First-principles data

compound  symmetry  case  theory  remark  result
a-HfO2 (6.7 OH/nm²)  -  Si atom (bonded to 2 C and 2 Cl, and to O of the surface) of intact adsorbed SiMe2Cl2, coverage 0.84 per nm²  r²SCAN on r²SCAN+rVV10 geometries  one small patch, and a learned potential made the glass; at best metastable, as a reacted form is lower; a bond of the surface opens  Bader atomic charge q(Si) in the electronic ground state 2.85 e; atoms-in-molecules (AIM) charge on Si with the core vacancy present and its charge counted 2.10 e; Bader electrons gained by the adsorbate upon core-hole creation (overestimates the charge transfer) 0.28
hydroxylated α-Al2O3 (0001) facet with bridge-bonded OH at a surface concentration of 15.3/nm²  -  Si atom (in C4H10O2Si; bonded to 2 O, and to 2 O of the surface) of the adsorbed product of the step O-H* + O-Si(OEt)3* → (O)2Si(OEt)2* + EtOH (earlier: Si(OEt)4 binds at O-H and loses OEt as EtOH), coverage 0.73 per nm²  r²SCAN on r²SCAN+rVV10 geometries  the product may have lower forms  Bader atomic charge q(Si) in the electronic ground state 3.20 e; atoms-in-molecules (AIM) charge on Si with the core vacancy present and its charge counted 3.41 e; Bader electrons gained by the adsorbate upon core-hole creation (overestimates the charge transfer) 0.43
unpassivated Si(111) surface in the 2×2 adatom–rest-atom structure  -  surface Si atom (bonded to 3 Si, and to C of the adsorbate; 0.1 Å above the adsorbate-free surface's top heavy atom) beside reacted CO (inserted into a surface Si-Si bond), coverage 0.65 per nm²  r²SCAN on r²SCAN+rVV10 geometries  the real surface's full reconstruction is left out; other products may be lower  Bader atomic charge q(Si) in the electronic ground state 0.54 e; atoms-in-molecules (AIM) charge on Si with the core vacancy present and its charge counted -0.42 e
4H-SiC  P63mc  S on C's site next to a vacancy of C, 4H polytype, charge +2, on the C site with 4 Si at 1.89 Å and the C site with 4 Si at 1.88 to 1.90 Å  r²SCAN  -  average Bader charge of 2 Si atoms 3.3 Å from the defect center 2.71 e; average Bader charge of 2 C atoms 3.3 Å from the defect center -2.65 e; Bader charge of one C atom 4.0 Å from the defect center -2.71 e; Bader charge of one C atom 4.4 Å from the defect center -2.65 e
bare β-Si3N4 (0001) surface  -  surface Si atom (bonded to 3 N, and to N of the adsorbate; 0.2 Å below the adsorbate-free surface's top heavy atom; Si-N 1.63 to 1.78 Å, Si-adsorbate N 1.86 Å) beside intact adsorbed SiH2(NHtBu)2, coverage 0.67 per nm²  r²SCAN on r²SCAN+rVV10 geometries  the surface is metastable, as it has a lower form; partly dissociated, with a bond stretched by over 18%; at best metastable, as a reacted form is lower  Bader atomic charge q(Si) in the electronic ground state 3.04 e; atoms-in-molecules (AIM) charge on Si with the core vacancy present and its charge counted 2.93 e
hafnon (hafnium silicate)  -  nearest-neighbor V_{O}–Si_{Hf} pair, charge 0, atom: Si with 5 O at 1.71 to 1.92 Å and 1 Si at 2.54 Å, part of the defect  r²SCAN  -  ground-state q_Bader(Si) 3.18 e; Bader charge difference Δq of Si (defective minus pristine crystal) -0.01 e